Calculated properties

compound  space group  case  functional  remark  result  measured
Ti4PdPt3Si4  No. 215  -  r²SCAN  -  E_form -0.97 eV per atom  -
CdZn2SSe2  Cm  (010) surface, 4.1 Å film  LDA  -  computed lowest direct bandgap 2.365 eV  -
In3GaAl3As7  No. 8  sulfur atom occupying an arsenic lattice site (S_As) (site 3 of 7), 1 in 21  GGA-PBEsol  -  lattice constant a 7.176 angstrom; lattice parameter b 4.155 angstrom; cell parameter along the c axis 23.70 angstrom; average distance from the dopant site to its 4 nearest neighbors 2.507 angstrom; atomic volume change ΔΩ/Ω0 0.177 %  -
SnSi2Ge3  No. 8  aluminum atom occupying a silicon lattice site (Al_Si) (site 2 of 3), 8.33% Al  GGA-PBEsol  -  lattice constant a 7.038 angstrom; lattice parameter b 12.17 angstrom; cell parameter along the c axis 7.042 angstrom; average distance from the dopant site to its 4 nearest neighbors 2.491 angstrom; atomic volume change ΔΩ/Ω0 0.448 %  -
Rb3K3Au2O2  No. 115  -  HSE06@PBE  -  computed widest gap in the density of states around EF 1.523 eV; computed gap between the highest occupied and lowest unoccupied levels 1.523 eV  -
Ag3AsO4  No. 218  -  LDA  -  E_form -0.68 eV per atom  formation enthalpy = -634 kJ/mol (cubic, 298 K)
C54 TiSi2  Fddd  Ga substituting for Si, 25% Ga  WC+SOC  -  electronic DOS in a window of about ±0.4 eV centered on the Fermi energy 0.519 states/eV per atom  -
Cd3ZnSe3S  No. 6  -  PET-OMat-S+D3(BJ) (machine-learned potential)  -  V/N 26.2 A^3/atom  -
NbWCN  P3m1  (11-20) surface, 4.4 Å film  GGA-PBEsol  -  electronic DOS in a window of about ±0.2 eV centered on the Fermi energy 0.805 states/eV per atom  -
HfN  No. 194  neutral vacant hafnium site (Va_Hf), under -3% of biaxial strain in the (0001) plane, 36-atom cell, Hf-rich  MACE-MPA-0 (machine-learned potential)  -  E_form 2.80 eV  -
Li9Al4  No. 12  -  GGA-PBEsol  -  shortest interatomic distance 2.681 angstrom  -
rhombohedral Bi(11-20) slab  -  11.5 Å film  PBEsol+D3(BJ)  doubtful: it includes the strain energy of another functional's geometry  specific surface energy 0.71 J m⁻²  Bi (phase not stated): mean surface energy = 0.501 J/m² (509 to 518 K)